Simulation summary

r2SCAN gives Mg2Ga [P-62c] a bulk modulus of 52 GPa.

an optimally tuned hybrid (PBE-based) predicts that Ca3AlN3 [P21/c] has a computed excess of the least direct gap over the band gap, by the optimally tuned hybrid of 0.13 eV, a tuned share of exact exchange at short range of 19.3 % and a spread of the Wannier function that it's tuned on of 2.07 Å².

PBEsol+DMFT at 600 K with a fixed double counting, paramagnetic gives MnAlB [Cmcm] (double counting: fixed, bands: pbesol, kelvin: 600) a paramagnet's gap by DMFT of 0.0 eV, a mass enhancement by DMFT of 2.80, an electronic heat capacity coefficient γ by DMFT, per formula unit of 25.6 mJ/(mol K²), a paramagnet's largest lasting local moment along one axis by DMFT of 1.10 μB and a largest instantaneous local moment along one axis by DMFT of 2.16 μB.

PBEsol+DMFT at 600 K gives hexagonal cobaltous oxide a magnetic ions' share of the states at the poorer edge of that gap of 0.00 %.

AFQMC on cohesion (with the RPA's size correction) predicts that Rb2SiI6 [Fm-3m] has a cohesive energy by AFQMC of 2.597 eV per atom and a share of the cohesive energy that comes from correlation of 48 %.

G0W0@r2SCAN (with r2SCAN's spin-orbit coupling added) gives rock-salt lead monotelluride a computed least direct gap by G0W0 with spin-orbit coupling of 0.30 eV and a computed excess of the least direct gap over the band gap by G0W0 with spin-orbit coupling of 0.00 eV.

r2SCAN gives a (010)-oriented Hf6NiAl2 surface [Ama2] (NM calculation) a work function of 4.10 eV.

DD-r2SCANH with spin-orbit coupling predicts that RbLiPbO3 [Cmcm] has a computed band gap of 3.63 eV.